Calculated properties

crystal & space group & system & method & remark & result & expt. \\
\hline
C$_4$H$_{10}$Cl$_2$N$_6$O$_4$Zn & P2$_1$/c & at 8 GPa & PBEsol & - & low-frequency dielectric constant 6.0 & - \\
CdTeSe$_2$ & C2/m & - & LDA & doubtful & mean magnitude of the group velocity on the Fermi surface 4.432 10⁵ m/s & - \\
Y3HfN4 & Cmmm & - & PBEsol & - & volume per atom 13.4 Å³/atom & - \\
AuPF6 & Fm-3m & on the lattice of AuAsF6 & r2SCAN & - & mean nearest-neighbour (NN) spacing 1.744 Å; mean distance d$_{avg}$ of the 6 nearest atoms from the P site 1.624 Å & - \\
Cu$_3$NO$_3$Se & R3c & - & MACE-MPA-0 (machine-learned potential) & without LO-TO splitting & highest optical phonon frequency at Γ 570 cm^-1 & - \\
ZrTaPt$_8$ & Cmmm & - & HSE06 & - & enthalpy of formation -0.43 eV atom⁻¹ & - \\
IrNi$_2$AgO$_6$ & R3 & - & r2SCAN+rVV10 & doubtful & enthalpy of formation -0.80 eV atom⁻¹ & - \\
C$_8$H$_{16}$N$_2$O$_8$S$_2$ & P$\bar{1}$ & at 4.5 GPa & r2SCAN+D3(BJ) & - & calculated E$_g$^dir 3.368 eV & - \\
BaMg$_2$LaFe & P4/mmm & Pmmm ordering & r2SCAN & - & density of states within about 0.4 eV of the Fermi energy 0.818 states/eV per atom; relative energy vs. P4/mmm ordering 0.002 meV/atom & - \\
K$_3$NiO$_2$ & P4$_2$/mnm & (110) in-plane biaxial strain of -3% & HSE06 & - & largest atomic spin magnetic moment 0.932 μ_B & - \\
TaNb$_2$Si$_2$ & P4/mbm & - & MACE-MPA-0 (machine-learned potential) & - & softest optical mode frequency at q = 0 (negative if unstable) 95.30 cm^-1 & - \\
Cs4CrS4 & I-42m & - & HSE06 & - & calculated energy gap 2.34 eV & - \\
C$_2$H$_4$As$_4$ & Cc & - & rVV10 & - & ρ 3.392 g/cm³; mean nearest-neighbour (NN) spacing 1.567 Å; cell parameter a 6.251 Å; b 15.11 Å; c 6.842 Å; ∠(a, c) of the conventional cell 96.75 degrees & - \\
Bi$_2$TaAsO$_8$ & P2/c & - & LC-ωPBE & - & calculated E$_g$^dir 9.989 eV & - \\
NbW3Se6Te2 & P-6m2 & -1.6% uniaxial strain along [1-100] & rev-vdW-DF2 & - & calculated energy gap 0.00 eV & - \\
N & P42/mnm & at 2 GPa & r2SCAN+D3(BJ) & doubtful: two programs disagree under rVV10 & volume per atom 16.0 Å³/atom & - \\
ordered Ga$_{0.5}$In$_{0.5}$CrO$_4$ & P$\bar{3}$m1 & - & MS-PBEl & doubtful & CBM effective mass 2.78 m0 & - \\
B20 cobalt monosilicide & P2$_1$3 & (110) in-plane biaxial strain of -1.5% & B3LYP & - & calculated energy gap 0.61 eV & - \\
Ni5AgSe & P4/mmm & - & HISS & - & density of states within about 0.2 eV of the Fermi energy 0.412 states/eV per atom & - \\
CsRb$_4$CuSb$_2$ & R$\bar{3}$m & - & r2SCAN & - & calculated energy gap 1.23 eV & - \\
Cu4As6N12O & I-43m & at 6 GPa & r2SCAN & doubtful: the average over energy may be far from the value at the Fermi level itself, and can even change the other way & density of states within about 0.4 eV of the Fermi energy 0.465 states/eV per atom; electron spin polarization in an energy window around E$_F$ -58.79 % & - \\
CrAl & Fd$\bar{3}$m & - & evGW0@r2SCAN & - & calculated energy gap 1.16 eV & - \\
SrRhIrGe$_2$ & I$\bar{4}$m2 & (110) in-plane biaxial strain of +1% & N12 & - & calculated energy gap 0.00 eV & - \\
ordered Sn$_{0.75}$Si$_{0.25}$O$_2$ & I$\bar{4}$2m & - & AM05 & - & CBM effective mass 0.19 m0 & - \\
B20 manganese monosilicide & - & +1.5% [001] uniaxial strain, lateral dimensions fixed & EV93 & - & density of states within about 0.2 eV of the Fermi energy 0.531 states/eV per atom; electron spin polarization in an energy window around E$_F$ -67.22 %; largest atomic spin magnetic moment 1.078 μ_B & unstrained MnSi (cubic B20, P213): ordered moment = 0.4 μB (for Mn, helimagnetic ordered state) \\
IrAl$_2$ & Fm$\bar{3}$m & - & r2SCAN & - & volume per atom 16.7 Å³/atom & - \\
Sc$_3$VC$_2$P$_2$ & P$\bar{3}$m1 & - & PET-MAD-S 1.6 (machine-learned potential) & - & volume per atom 14.3 Å³/atom & - \\
C2N2 & Pbca & at 0.5 GPa & r2SCAN+D3(BJ) & - & volume per atom 15.1 Å³/atom & - \\
In2BPAs2 & Imm2 & - & SevenNet-l3i5 (machine-learned potential) & - & enthalpy of formation 0.05 eV atom⁻¹ & - \\
GdRu2GeC & Cmcm & - & PBEsol & - & volume per atom 15.4 Å³/atom & - \\
Cu$_7$Au & P$\bar{6}$m2 & - & GFN1-xTB (tight binding) & - & single-crystal elastic constant C44 17.78 GPa; ν$_{VRH}$ 0.385; longitudinal wave speed c$_L$ in a polycrystal 3.429 km s⁻¹; polycrystalline transverse sound velocity 1.481 km s⁻¹; θ$_D$ from elastic constants 204.0 K & - \\
PuI3 & - & sheet & BLYP+U & - & E$_{vac}$ − E$_{VBM}$ 5.56 eV & - \\